r²SCAN with HSE06 band edges gives Li incorporated on the Sr sublattice in SrY2S4 [No. 62] (under the most favorable growth conditions for the defect) (remark: further charges may be stable) a charge-state +1 formation energy (EF at the VB maximum) of 1.21 eV and a charge-state -1 formation energy (EF at the VB maximum) of 1.79 eV.

r²SCAN+rVV10 predicts that a (11-1) slab of Ag2Ga2Te3Se [No. 5] (outermost layer Se, subsurface AgGa, from the bulk band edges) has a conduction band minimum below the vacuum level of 4.49 eV.

r2SCAN meta-GGA predicts that a (100) slab of BaMg2F6 [No. 123] (outermost layer a half layer of BaF2, subsurface Mg2F4) has a calculated forbidden gap width at the crystal surface of 6.93 eV.

r²SCAN+rVV10 predicts that titanium triselenide (TiSe3) [No. 11] has a calculated band gap of the monolayer of 0.25 eV.

r²SCAN+rVV10 gives the (100) surface of Sr2SeS [P4/mmm] (ending in half a plane of SrSe over SrS) a mean tensile surface stress (τ11 + τ22)/2 of 0.4 N/m.

r²SCAN+U predicts that a (011) slab of monazite-type lanthanum chromate(V) (outermost layer O, subsurface O and LaCr) has a Δz of surface O (positive away from the slab center) of 0.01 Å.

r²SCAN with HSE06 band edges predicts that a Sc-on-In antisite defect in Sc3InS6 [No. 146] (under the most favorable growth conditions for the defect) (remark: further charges may be stable) has a charge-state +2 formation energy (EF at the VB maximum) of -0.29 eV and a charge-state 0 formation energy (EF at the VB maximum) of -0.10 eV.

HSE06 hybrid DFT predicts that La incorporated on the Hf sublattice paired with La incorporated on the Hf sublattice in monoclinic hafnium dioxide [No. 14] (remark: the host may rearrange around La_Hf–La_Hf(0)) has a trap level Et − Ev (2-/0) of 1.19 eV and a trap depth Ec − Et (2-/0) of 4.50 eV.

r2SCAN meta-GGA gives a random alloy of Y0.75Ga1.25Se3 [No. 9] (remark: The cell didn't keep the structure that is given, since its atoms moved up to 2.6 Å from their sites, so its values are those of a distorted form) an E_form of -1.13 eV atom⁻¹.

r2SCAN meta-GGA predicts that the (010) surface of Y4CrOS6 [Pmn21] (ending in 2 S over Y and YO) has an energy of filled surface states above the top of the valence band of 0.19 eV and a mean tensile surface stress (τ11 + τ22)/2 of 0.7 N/m.

r2SCAN meta-GGA gives a (10-1) slab of Sr2Cu2ZrS5 [No. 12] (outermost layer Cu, subsurface S) a γ_surf of 0.35 J/m^2.

r2SCAN meta-GGA gives the (001) surface of Ag2Pd(NO2)4 [P21/c] (ending in O (out of AgN2O) over O, AgN2 (out of AgN2O) and 3 O, from the bulk band edges) an IP of 6.61 eV.

r²SCAN with HSE06 band edges gives Al incorporated on the Si sublattice in Cu2ZnSiSe2S2 [No. 5] a trap level Et − Ev (1-/0) of 0.11 eV and a trap depth Ec − Et (1-/0) of 1.95 eV.

r²SCAN with HSE06 band edges predicts that an Y vacancy defect in Y4C7 [No. 14] (Wyckoff position 4e at (0.05, 0.16, 0.16)) (remark: further charges may be stable) has a no. of unpaired e⁻ (charge -2) of 1.

r2SCAN meta-GGA gives the (001) surface of Ca2Pt2Ga [C2/c] (ending in half a plane of Ga over Ca) a WF of 3.04 eV.

r²SCAN+rVV10 gives a (10-10) slab of Y2PTe [No. 194] (outermost layer Te (out of Y2Te), subsurface 2 Y (out of Y2Te) and 2 P) a Δz of surface Te (positive away from the slab center) of 0.08 Å.

r²SCAN with HSE06 band edges predicts that N incorporated on the S sublattice in Cu6Hg3As4S12 [No. 146] (Wyckoff position 9b at (0.11, 0.34, 0.72), most favourable chemical potential limit for the defect) has a formation energy with the Fermi level at midgap of 2.45 eV.

r²SCAN+rVV10 gives a (001) slab of lecontite (NH4NaSO4·2H2O) (outermost layer H, subsurface H and 2 O) a Δz of surface H (positive away from the slab center) of -0.49 Å.

r²SCAN with HSE06 band edges predicts that vanadium incorporated on the Sc sublattice in orthorhombic scandium(III) molybdate (remark: further charges may be stable) has a 300 K emission peak width (FWHM) for capture of a VBM hole by the 0 charge state of 0.66 eV.

HSE06 hybrid DFT predicts that a (0001) slab of aluminium selenate (Al2(SeO4)3) [No. 148] (outermost layer Al, subsurface 3 O and 3 O, from the bulk band edges) has a conduction band minimum below the vacuum level of 4.71 eV.

r²SCAN with HSE06 band edges predicts that a S vacancy defect in SrB2S4 [No. 14] (Wyckoff position 4e at (0.37, 0.6, 0.83)) (remark: further charges may be stable) has a ZPL (h⁺ capture at q = +1) of 1.98 eV, a lattice reorganization energy λ (h⁺ capture, initial q = +1) of 0.75 eV, an average phonon energy ⟨ħω⟩ for hole trapping at a defect of charge +1 of 54 meV, a lower-bound Huang-Rhys factor for capture of a hole by the defect with charge +1 of 13.9, a classical barrier height Eb for nonradiative h⁺ capture at q = +1 of 0.51 eV and a free-to-bound emission peak (radiative hole capture, initial q = +1) of 1.23 eV.

r2SCAN meta-GGA gives a (110) slab of rock-salt gallium monotelluride (outermost layer a half layer of GaTe, subsurface GaTe) a γ_surf of 0.35 J/m^2.

r²SCAN+rVV10 predicts that a (102) slab of C7H6CuMo2N4O7 [No. 2] (outermost layer O (out of OH), subsurface O, O, H (out of OH) and MoC3OH3) has a Δz of surface O (positive away from the slab center) of -0.01 Å.

r²SCAN+rVV10 gives a (011) slab of C8H12Cu2O8P2 [No. 14] (outermost layer a half layer of H, subsurface 3 H, from the bulk band edges) an IP of 6.05 eV.